Calculated properties

Crystal, System, Theory, Remark, ⁶⁷Zn quadrupolar coupling constant C_Q [MHz]
amorphous InGaZnO4 (cooled at 270 K/ps), "Zn atom (bonded to 4 O; 3.60 Å from the defect) at interstitial H (charge -1; as H on metal; nearest metals Zn at 1.6 Å, Zn at 1.8 Å, In at 2.7 Å, Zn at 3.2 Å and Zn at 3.6 Å)", HSE06 on r2SCAN geometries, such values missed their lab check; a learned potential made the glass; the structure isn't a minimum in HSE06; usually not the lowest form at this charge, -16.3